According to HSE06 on r2SCAN geometries, an O atom (bonded to 3 In and 1 Zn; 2.83 Å from the defect) at interstitial H (charge -1; as H on metal; nearest metals Zn at 1.7 Å, In at 1.9 Å, In at 2.3 Å, In at 3.1 Å and In at 3.4 Å) in a-In-Zn-O (cation ratio In:Zn = 5:1) (remark: such values missed their lab check; a learned potential made the glass; usually not the lowest form at this charge) has a C_Q (e²qQ/h) of ¹⁷O of -1.73 MHz.
According to DFT (r2SCAN), an O atom (bonded to 4 In; 3.39 Å from the defect) at an O vacancy (charge 0; the missing O was bonded to 4 In; nearest metals In at 1.5 Å, In at 2.2 Å, In at 2.2 Å, In at 2.5 Å and In at 3.7 Å) in a-In-Ga-O (cation ratio In:Ga = 3:1) (remark: such values missed their lab check; a learned potential made the glass) has a C_Q (e²qQ/h) of ¹⁷O of -1.84 MHz and an asymmetry parameter η of the electric field gradient tensor of 0.30.
According to HSE06 on r2SCAN geometries, an O atom (bonded to 2 Ga and 1 Zn; 2.65 Å from the defect) at an O vacancy holding one H (charge -1; as H on metal; the missing O was bonded to 2 In, 1 Ga and 1 Zn; nearest metals Ga at 2.1 Å, In at 2.1 Å, Zn at 2.5 Å, In at 2.5 Å and In at 3.6 Å) in a-InGaZnO (In:Ga:Zn = 3:2:1) (remark: such values missed their lab check; a learned potential made the glass; metals trap two of the electrons, and in HSE06 such forms are almost never as stable as charge +1; includes a lasting rearrangement of the glass) has a C_Q (e²qQ/h) of ¹⁷O of 3.43 MHz.
According to LAK on r2SCAN geometries, an O atom (bonded to 1 Ga and 3 Zn; 2.44 Å from the defect) at an O vacancy holding one H (charge +1; as H on metal; the missing O was bonded to 2 Ga and 1 Zn; nearest metals Ga at 1.7 Å, Zn at 2.0 Å, Ga at 2.5 Å, Zn at 2.9 Å and Ga at 3.1 Å) in a-Ga-Zn-O (cation ratio Ga:Zn = 2:1) (remark: such values missed their lab check; a learned potential made the glass; includes a lasting rearrangement of the glass) has a C_Q (e²qQ/h) of ¹⁷O of 3.23 MHz.
At the HSE06 on r2SCAN geometries level, an O atom (bonded to 2 In and 2 Ga at 1.87 to 2.47 Å) in a-In-Ga-O (cation ratio In:Ga = 1:1) (melt-quench model no. 8, without defects) (remark: such values missed their lab check; a learned potential made the glass) shows a C_Q (e²qQ/h) of ¹⁷O of -3.45 MHz.
According to DFT (r2SCAN), an O atom (bonded to 2 In and 1 Zn at 1.93 to 2.12 Å) (the lower in coupling of 2 such) in a-In-Zn-O (cation ratio In:Zn = 2:1) (melt-quench model no. 8, without defects) (remark: such values missed their lab check; a learned potential made the glass) has a C_Q (e²qQ/h) of ¹⁷O of 3.95 MHz and an asymmetry parameter η of the electric field gradient tensor of 0.55.
At the HSE06 on r2SCAN geometries level, an O atom (bonded to 2 In and 1 Ga; 3.51 Å from the defect) at interstitial H (charge -1; as a hydroxyl; nearest metals Zn at 2.4 Å, In at 2.6 Å, In at 2.7 Å, In at 3.0 Å and In at 3.3 Å) in amorphous In-Ga-Zn oxide (In:Ga:Zn = 4:1:1) (remark: such values missed their lab check; a learned potential made the glass; metals trap two of the electrons, and in HSE06 such forms are almost never as stable as charge +1; includes a lasting rearrangement of the glass) shows a C_Q (e²qQ/h) of ¹⁷O of 5.03 MHz.
At the DFT (r2SCAN) level, an O atom (bonded to 3 Zn; 3.47 Å from the defect) at interstitial H (charge +1; as a hydroxyl; nearest metals Zn at 2.4 Å, Zn at 2.5 Å, Zn at 2.6 Å, Zn at 2.8 Å and Zn at 2.8 Å) in amorphous Ga-Zn oxide (Ga:Zn = 1:5) (remark: such values missed their lab check; a learned potential made the glass) shows a C_Q (e²qQ/h) of ¹⁷O of 5.15 MHz and an asymmetry parameter η of the electric field gradient tensor of 0.42.
According to DFT (r2SCAN), an O atom (bonded to 4 In; 2.56 Å from the defect) at an O vacancy holding one H (charge -1; as H on metal; the missing O was bonded to 3 In and 1 Zn; nearest metals In at 1.6 Å, In at 2.0 Å, Zn at 2.1 Å, In at 2.7 Å and In at 3.4 Å) in amorphous In-Ga-Zn oxide (In:Ga:Zn = 5:1:3) (remark: such values missed their lab check; a learned potential made the glass; it may ionize in a larger cell; metals trap two of the electrons, and in HSE06 such forms are almost never as stable as charge +1) has a C_Q (e²qQ/h) of ¹⁷O of -0.64 MHz and an asymmetry parameter η of the electric field gradient tensor of 0.73.
According to DFT (r2SCAN), an O atom (bonded to 1 In and 2 Ga; 2.74 Å from the defect) at an O vacancy holding one H (charge -1; as H on metal; the missing O was bonded to 1 In and 3 Zn; nearest metals Zn at 2.0 Å, Zn at 2.2 Å, In at 2.2 Å, Zn at 2.4 Å and Zn at 3.2 Å) in amorphous In-Ga-Zn oxide (In:Ga:Zn = 2:1:3) (remark: such values missed their lab check; a learned potential made the glass; it may ionize in a larger cell; metals trap two of the electrons, and in HSE06 such forms are almost never as stable as charge +1) has a C_Q (e²qQ/h) of ¹⁷O of 4.84 MHz and an asymmetry parameter η of the electric field gradient tensor of 0.20.
According to DFT (r2SCAN), an O atom (bonded to 2 In and 2 Ga at 1.86 to 2.19 Å) in a-In-Ga-O (cation ratio In:Ga = 1:2) (melt-quench model no. 7, without defects) (remark: such values missed their lab check; a learned potential made the glass) has a C_Q (e²qQ/h) of ¹⁷O of -1.53 MHz and an asymmetry parameter η of the electric field gradient tensor of 0.46.
According to HSE06 on r2SCAN geometries, an O atom (bonded to 1 Ga and 2 Zn; 3.66 Å from the defect) at an O vacancy (charge +2; the missing O was bonded to 1 Ga and 3 Zn; nearest metals Ga at 2.1 Å, Zn at 2.2 Å, Zn at 2.3 Å, Zn at 2.4 Å and Zn at 3.7 Å) in a-Ga-Zn-O (cation ratio Ga:Zn = 1:1) (remark: such values missed their lab check; a learned potential made the glass) has a C_Q (e²qQ/h) of ¹⁷O of 5.92 MHz.